Calculated properties

[revPBE0] SrLaAgS2Se in Cmcm: calculated band gap = 3.38 eV
[PBEsol+DMFT] Mn2Co3In in Cmmm: calculated band gap = 0.00 eV
[GGA-PBEsol] Ag2Pb3 in P63/mmc: calculated band gap = 0.00 eV
[PBEsol+DMFT] SnNi₂Sb in No. 187, (11-20)-plane biaxial strain: +1.5%: calculated band gap = 0.00 eV
[HSE] BiAuTe in No. 15, (001)-plane biaxial strain: +2.4%: calculated band gap = 0.52 eV
[HSEsol] Cu₂Ni₅ in No. 71: calculated band gap = 0.00 eV
[DD-RSH-CAM] Sr₂SiGeH₁₂ in No. 166, (0001)-plane biaxial strain: +1.2%: calculated band gap = 2.55 eV
[MS-PBEl] Hg₂PbSSe₂ in No. 156: calculated band gap = 0.00 eV
[AM05] Pt₃CoSr₂Si₄ in No. 115: calculated band gap = 0.00 eV
[LAK] Na6CdSn2 in C2/m: calculated band gap = 0.00 eV
[GGA-PBEsol] Y₂AsP in No. 123: calculated band gap = 0.00 eV
[mBJ] NiPS₃ in No. 12: calculated band gap = 2.21 eV; vs expt.: band gap = 1.6 eV (monoclinic, approximate)
[GGA-PBEsol] AlPt₃ in No. 65: calculated band gap = 0.00 eV
[SCAN] MnRu2Zn in Fm-3m (remark: not the ground state; doubtful): calculated band gap = 0.00 eV
[HSE] SnHf₃Cd₄O₁₂ in No. 2: calculated band gap = 3.75 eV
[HSEsol] NiRu₅W₂ in No. 38: calculated band gap = 0.00 eV
[HSE] Ni₂Se₃ in No. 63, constrained to the Pd₂Se₃ lattice: calculated band gap = 1.23 eV
[r2SCAN-L] Al₁₀NiCo₃Ti₂ in No. 38, +1.6% [010] uniaxial strain: calculated band gap = 0.00 eV
[HSE] Ag₂AuSe₂ in No. 12, constrained to the AuAg₂S₂ lattice: calculated band gap = 0.00 eV
[r²SCAN] Sc₄AsSe₄ in No. 12: calculated band gap = 0.00 eV
[PBE0] NaS in No. 64, under +0.75% shear between [100] and [010]: calculated band gap = 3.67 eV
[B3LYP] F in No. 64, at 8 gigapascals: calculated band gap = 6.21 eV
[HSE] Sn4S3Te in Amm2, +1.6% biaxial strain in the (100) plane, other dimensions held: calculated band gap = 0.24 eV
[HSE06+D3(BJ)] GaAlNBi in Pmn21, +2.4% biaxial strain in the (010) plane: calculated band gap = 0.00 eV